Simulation summary

| compound | symmetry | case | method | remark | result |
|---|---|---|---|---|---|
| Cu2GaAlSe2S2 | C2 | copper monovacancy, 2a site at x = 0, y = 0, z = 0, growth conditions giving the lowest defect formation energy | r2SCAN with HSE06 band edges | - | defect formation energy of the 0 charge state for EF at the valence band edge 0.63 eV; defect formation energy of the -1 charge state for EF at the valence band edge 0.73 eV |
| IrP3O9(001) slab | P-1 | outermost layer half a plane of Ir, subsurface O | DFT-r2SCAN | - | Ir surface-atom displacement along the outward normal, referenced to the slab center -0.64 Å |
| CeIr2Si2 | I4/mmm | (101) surface, ending in half a plane of Ce over Ir | DFT-r2SCAN | - | specific surface energy 1.93 J m⁻² |
| HfCoP | Pnma | - | DFT-r2SCAN | - | heat of formation -1.10 eV per atom |
| BaLa2Cr2TiO9 | Cmmm | (110) surface, ending in half a plane of BaO over CrO2 | r2SCAN+U | - | calculated band gap at the surface 1.83 eV |
| Cu2BeSiSe4 | I-42m | silicon on the beryllium site | DFT-HSE06 | further charges may be stable | E(2+/0) - E_VBM 0.60 eV; E_CBM - E(2+/0) 1.10 eV; acceptor ionization energy (0/−) 1.56 eV; E_CBM - E(0/−) 0.14 eV |
| YBi15O24(011) slab | Pm | outermost layer 2 O, subsurface O and 2 O, from the bulk band edges | DFT-HSE06 | - | E_vac − E_VBM 6.15 eV |
| Cu4SnP10 | R3m | Cu migration by the interstitial mechanism, charge: 1, path: the easiest that leads in all three directions | r2SCAN on a learned potential's paths | - | migration energy for three-dimensional diffusion 1.39 eV |